First-principles data

LAK ΔSCF on r2SCAN geometries gives an In atom (neighbours O at 2.06, 2.13, 2.20, 2.26, 2.30 and 2.32 Å; nearest metal Ga at 3.06 Å) in low-density non-crystalline InGaZnO<sub>4</sub> (mass density 5.24 g/cm³) (defect-free quenched configuration #3) (remark: not checked against measurements; a learned potential made the glass) a core-level In 3d binding-energy shift (relative to its element's mean in the defect-free film) of -0.51 eV.